Relaxed structures from a DFT study of the reaction Si-H* + SiH2Me2 → Si-SiHMe2* + H2 (ligand exchange on a hydrogen-ended surface) on Si(100)-(2×1), with one H on each dimer atom

They can include metastable forms, forms that only their symmetry keeps from distorting, and reference structures, such as a clean host or a free molecule. Many lattices were held, and may come from another functional. Learned potentials proposed many of the starting structures, and made any amorphous part.

A slab (2 C, 30 H and 57 Si atoms), relaxed in r2SCAN+rVV10 with the first 32 atoms held:
89
Lattice="10.8715 0 0 0 10.8715 0 0 0 27.5" pbc="T T F"
H 0.806 0.806 6.006
H 6.239 0.804 6
H 1.912 1.912 6.006
H 7.35 1.914 6
H 3.524 3.524 6.006
H 8.957 3.522 6
H 4.63 4.63 6.006
H 10.068 4.632 6
H 0.804 6.239 6
H 6.242 6.242 6.006
H 7.348 7.348 6.006
H 1.914 7.35 6
H 3.522 8.957 6
H 8.959 8.959 6.006
H 4.632 10.068 6
H 10.066 10.066 6.006
Si 0 0 6.928
Si 5.436 0 6.928
Si 2.718 2.718 6.928
Si 8.154 2.718 6.928
Si 0 5.436 6.928
Si 5.436 5.436 6.928
Si 2.718 8.154 6.928
Si 8.154 8.154 6.928
Si 4.077 1.359 8.287
Si 9.513 1.359 8.287
Si 1.359 4.077 8.287
Si 6.795 4.077 8.287
Si 4.077 6.795 8.287
Si 9.513 6.795 8.287
Si 1.359 9.513 8.287
Si 6.795 9.513 8.287
Si 8.131 0.024 9.642
Si 5.46 2.695 9.641
Si 10.849 2.741 9.643
Si 8.179 5.409 9.639
Si 2.694 5.46 9.643
Si 0.024 8.132 9.641
Si 5.412 8.177 9.642
Si 2.741 10.848 9.642
Si 1.359 1.358 10.916
Si 4.077 4.075 10.912
Si 6.795 6.788 10.906
Si 9.513 9.513 10.913
Si 6.795 1.361 11.082
Si 9.513 4.076 11.083
Si 1.358 6.797 11.081
Si 4.075 9.513 11.082
Si 10.866 0.004 12.232
Si 2.723 2.715 12.227
Si 5.436 5.435 12.225
Si 8.155 8.144 12.214
Si 8.153 2.719 12.485
Si 10.87 5.439 12.482
Si 2.712 8.157 12.483
Si 5.438 10.87 12.48
Si 9.581 1.279 13.729
Si 4.004 1.434 13.724
Si 1.439 4.002 13.712
Si 6.716 4.157 13.721
Si 4.152 6.72 13.714
Si 9.433 6.877 13.721
Si 6.886 9.432 13.696
Si 1.274 9.594 13.724
Si 2.209 0.51 14.938
Si 0.51 2.216 14.93
Si 4.928 3.228 14.941
Si 3.226 4.931 14.934
Si 7.641 5.95 14.936
Si 5.941 7.656 14.924
Si 10.348 8.677 14.94
Si 8.634 10.377 14.965
H 2.582 0.135 16.335
H 0.156 2.612 16.325
H 5.304 2.861 16.338
H 2.846 5.309 16.328
H 8.015 5.574 16.334
H 5.556 8.036 16.316
H 10.74 8.282 16.326
H 6.281 0.195 16.851
Si 7.745 0.01 17.083
H 8.29 2.437 17.142
C 8.442 1.586 17.813
H 7.613 8.501 17.807
H 9.515 1.498 18.003
C 8.007 9.427 18.235
H 9.072 9.277 18.433
H 7.945 1.812 18.762
H 7.502 9.597 19.192
